Calculated properties

1. ScBN2 [C2/m], -1% strain applied along the [100] axis: r2SCAN longest N bond length in the first coordination shell 1.565 Å, average strain perpendicular to the loading direction 0.415 %
2. HgN6 [P2_1/c], (100) plane strained biaxially by +1.5%: rev-vdW-DF2 longest N bond length in the first coordination shell 1.232 Å, (100) out-of-plane strain -1.702 %
3. C6H10N4O [P-1]: HSE06+D3 longest N bond length in the first coordination shell 1.163 Å
4. wurtzite-derived Zn2PN3, (001) plane strained biaxially by +2%: HSE06 longest N bond length in the first coordination shell 1.706 Å, (001) out-of-plane strain -1.193 %
5. GaAl6NAs6 [Cm], +1.2% strain applied along the [100] axis: r2SCAN longest N bond length in the first coordination shell 2.176 Å, average strain perpendicular to the loading direction -0.365 %
6. C5H5Br2N [Pca2_1], 1.5 GPa: r2SCAN+D3(BJ) longest N bond length in the first coordination shell 1.058 Å, volumetric strain -8.283 %
7. C5H10N2O5 [C2/c], 0.5 GPa: rVV10 longest N bond length in the first coordination shell 1.027 Å, volumetric strain -2.591 %
8. Ba4Zn2PNAs2 [Pm], (001) plane strained biaxially by -1%: r2SCAN longest N bond length in the first coordination shell 1.917 Å, (001) out-of-plane strain 0.902 %
9. Zr4N3 [Cmmm], (001) plane strained biaxially by +1.2%: r2SCAN longest N bond length in the first coordination shell 2.320 Å, (001) out-of-plane strain -0.801 %
10. C13H6Cl2N3O2 [P2_1/c], (001) plane strained biaxially by -1.5%: HSE06+D3 longest N bond length in the first coordination shell 1.157 Å
11. C5H8F4N2O [C2/c], -0.75% biaxial strain in the (001) plane: r2SCAN+D3(BJ) longest N bond length in the first coordination shell 1.463 Å
12. In5N2Sb3 [Imm2], +1.6% strain applied along the [010] axis: r2SCAN longest N bond length in the first coordination shell 2.261 Å, average strain perpendicular to the loading direction -0.594 %